transition-state theory on HSE06-D3(BJ)//r²SCAN+rVV10 run on a-SiO2 surface, OH coverage 4.1 nm⁻², reaction O-Si(OMe)3* + H2O → O-Si(OH)(OMe)2* + MeOH (co-reactant's ligand exchange; following O-H* + Si(OMe)4 → O-Si(OMe)3* + MeOH; the grafted Si is bonded to one O of the surface), in-plane supercell area 1.45 nm² (remark: r2SCAN+rVV10 missed its lab check on barriers; a higher saddle may lie on the way; one patch of a glass that a learned potential made) finished: log₁₀ of the rate of crossing the barrier from the gas, per free site, in s⁻¹, at p = 1 Torr and T = 100 °C = -7.3, log₁₀ of the rate of crossing the barrier from the gas, per free site, in s⁻¹, at p = 1 Torr and T = 200 °C = -5.6, log₁₀ of the rate of crossing the barrier from the gas, per free site, in s⁻¹, at p = 1 Torr and T = 300 °C = -4.5, log₁₀ of the rate of crossing the barrier from the gas, per free site, in s⁻¹, at p = 1 Torr and T = 400 °C = -3.7, log10(k/s⁻¹) from the adsorbed state at 100 °C = -2.5, log10(k/s⁻¹) from the adsorbed state at 200 °C = 0.3
transition-state theory on RPBE//r²SCAN+rVV10 run on (2×1)-reconstructed Ge(100) surface with each dimer atom capped by a single H, etch step (*Ge)2(*GeH)Ge(OCH3) + H2O(g) → (*Ge)2Ge(OCH3)(OH) + *GeH2 (H2O breaking the Ge-Ge dimer bond), A_cell = 1.28 nm² (remark: r2SCAN+rVV10 missed its lab check on barriers) finished: base-10 logarithm of the reaction rate in s⁻¹ per unoccupied site, starting from the gaseous reactant at 1 Torr and 25 °C = -19.4, base-10 logarithm of the reaction rate in s⁻¹ per unoccupied site, starting from the gaseous reactant at 1 Torr and 250 °C = -9.9, base-10 logarithm of the reaction rate in s⁻¹ per unoccupied site, starting from the gaseous reactant at 1 Torr and 600 °C = -4.6
transition-state theory on rev-vdW-DF2//r²SCAN+rVV10 run on β-Si3N4(0001) with 6.0 NH2 and 6.0 NH per nm², reaction Ni(CO)4 → Ni(CO)3* + CO (neutral ligand's displacement), 1.50 nm² cell (remark: not checked against measurements) finished: log₁₀ of the rate of crossing the barrier from the gas, per free site, in s⁻¹, at p = 1 Torr and T = 100 °C = -7.9, log₁₀ of the rate of crossing the barrier from the gas, per free site, in s⁻¹, at p = 1 Torr and T = 200 °C = -5.6, log₁₀ of the rate of crossing the barrier from the gas, per free site, in s⁻¹, at p = 1 Torr and T = 300 °C = -4.0, log₁₀ of the rate of crossing the barrier from the gas, per free site, in s⁻¹, at p = 1 Torr and T = 400 °C = -2.9, log10(k/s⁻¹) from the adsorbed state at 100 °C = -0.3, log10(k/s⁻¹) from the adsorbed state at 200 °C = 2.8